Computed values

- ScZnInO₄ [R3m], [0001]–[112̄0] shear strain: +1.5%: DFT (PBEsol) mean distance to the closest neighbouring atom 2.024 Å, minimum first-shell coordination distance d_min of O 1.959 Å, longest O–neighbour distance in the first coordination sphere 2.233 Å
- Pb2TiSnO6 [I4/m], +1% biaxial strain in the (110) plane, other dimensions held: DFT (LDA) mean distance to the closest neighbouring atom 2.096 Å, minimum first-shell coordination distance d_min of O 1.943 Å, longest O–neighbour distance in the first coordination sphere 2.074 Å
- Y₂O₃ (yttria) [Pbcn], keeping the In₂O₃ lattice: DFT (PBEsol) mean distance to the closest neighbouring atom 2.148 Å, ⟨d_NN⟩ (Y site, 6-fold coordination) 2.200 Å
- MnCoS₂ [R3̄m], uniaxially strained by +2% along [0001], zero transverse strain: DFT (PBEsol) mean distance to the closest neighbouring atom 2.359 Å, minimum first-shell coordination distance d_min of S 2.318 Å, longest S–neighbour distance in the first coordination sphere 2.481 Å
- TiCl₃ (titanium(III) chloride) [P3̄1m], keeping the ZrCl₃ lattice: PBE+D3(BJ) mean distance to the closest neighbouring atom 2.423 Å, ⟨d_NN⟩ (Ti site, 6-fold coordination) 2.423 Å
- anatase titania [I4₁/amd], (100)-plane biaxial strain: +3%, cell clamped out of plane: DFT (r2SCAN) mean distance to the closest neighbouring atom 1.957 Å, minimum first-shell coordination distance d_min of Ti 1.948 Å, longest Ti–neighbour distance in the first coordination sphere 2.053 Å
- RuPtMn₂ [F4̄3m], keeping the FePtMn₂ lattice: DFT (PBEsol) (remark: doubtful) mean distance to the closest neighbouring atom 2.540 Å, ⟨d_NN⟩ (Ru site, 8-fold coordination) 2.540 Å
- 2H-copper scandium oxide, (0001)-plane biaxial strain: -3%, cell clamped out of plane: DFT (PBEsol) mean distance to the closest neighbouring atom 1.864 Å, minimum first-shell coordination distance d_min of Sc 2.066 Å, longest Sc–neighbour distance in the first coordination sphere 2.066 Å
- Mo₂Se₃Te [P3m1], (0001)-plane biaxial strain: +1%, cell clamped out of plane: PBE+D3(BJ) mean distance to the closest neighbouring atom 2.570 Å, minimum first-shell coordination distance d_min of Se 2.535 Å, longest Se–neighbour distance in the first coordination sphere 2.548 Å
- Sc₂O₂Te [I4/mmm], uniaxially strained by +2% along [001], zero transverse strain: DFT (PBE) mean distance to the closest neighbouring atom 2.352 Å, minimum first-shell coordination distance d_min of Sc 2.109 Å, longest Sc–neighbour distance in the first coordination sphere 2.109 Å
- CuAu-ordered InGaP₂, keeping the InAlP₂ lattice: DFT (PBE) mean distance to the closest neighbouring atom 2.445 Å, ⟨d_NN⟩ (Ga site, 4-fold coordination) 2.411 Å
- Rb₂MnS₂ [Ibam], keeping the Rb₂MnSe₂ lattice: DFT (PBE) mean distance to the closest neighbouring atom 2.896 Å, ⟨d_NN⟩ (S site, 2-fold coordination) 2.482 Å
- PdCoNi [I4mm], on the lattice of FeCoNi: DFT (PBEsol) mean distance to the closest neighbouring atom 2.358 Å, ⟨d_NN⟩ (Pd site, 14-fold coordination) 2.598 Å
- RuCoPtSi₆ [Imm2], (100)-plane biaxial strain: +1%, cell clamped out of plane: DFT (PBE) mean distance to the closest neighbouring atom 2.376 Å, minimum first-shell coordination distance d_min of Ru 2.457 Å, longest Ru–neighbour distance in the first coordination sphere 2.476 Å
- TiSi₂O₆ [C222], (100)-plane biaxial strain: +2.4%, cell clamped out of plane: DFT (LDA) mean distance to the closest neighbouring atom 1.651 Å, minimum first-shell coordination distance d_min of O 1.624 Å, longest O–neighbour distance in the first coordination sphere 1.813 Å
- LaPd₂P₂ [I4/mmm], (001)-plane biaxial strain: +3.6%, cell clamped out of plane: DFT (PBEsol) mean distance to the closest neighbouring atom 2.586 Å, minimum first-shell coordination distance d_min of Pd 2.523 Å, longest Pd–neighbour distance in the first coordination sphere 2.523 Å
- In₂Sb₂SeTe₅ [R3m], keeping the Bi₂Sb₂SeTe₅ lattice: PBE+D3(BJ) mean distance to the closest neighbouring atom 2.975 Å, ⟨d_NN⟩ (In site, 6-fold coordination) 2.985 Å
- FeGeSi [Fmmm], (001)-plane biaxial strain: +3%, cell clamped out of plane: DFT (PBEsol) mean distance to the closest neighbouring atom 2.491 Å, minimum first-shell coordination distance d_min of Ge 2.491 Å, longest Ge–neighbour distance in the first coordination sphere 3.106 Å
- MnP-type nickel monosilicide [Pnma], (001)-plane biaxial strain: +2.4%, cell clamped out of plane: DFT (PBEsol) mean distance to the closest neighbouring atom 2.292 Å, minimum first-shell coordination distance d_min of Ni 2.292 Å, longest Ni–neighbour distance in the first coordination sphere 2.699 Å
- Pb₂HfZrO₆ [P4mm], (100)-plane biaxial strain: +2%, cell clamped out of plane: DFT (PBEsol) mean distance to the closest neighbouring atom 2.140 Å, minimum first-shell coordination distance d_min of Pb 2.540 Å, longest Pb–neighbour distance in the first coordination sphere 2.565 Å
- NbCo₆Ge₆ [P6/mmm], keeping the NbRh₆Ge₆ lattice: DFT (PBEsol) mean distance to the closest neighbouring atom 2.519 Å, ⟨d_NN⟩ (Co site, 10-fold coordination) 2.621 Å
- Ba₃ZnP₂O [P4/mmm]: DFT (PBE) (remark: doubtful) mean distance to the closest neighbouring atom 2.497 Å
- MoAg [R-3m], on the lattice of MoCu: DFT (PBEsol) mean distance to the closest neighbouring atom 2.640 Å, ⟨d_NN⟩ (Ag site, 12-fold coordination) 2.681 Å
- In₄PAsSb₂ [R3m], [11̄00]–[0001] shear strain: +1.5%: DFT (PBEsol) mean distance to the closest neighbouring atom 2.669 Å, minimum first-shell coordination distance d_min of P 2.544 Å, longest P–neighbour distance in the first coordination sphere 2.649 Å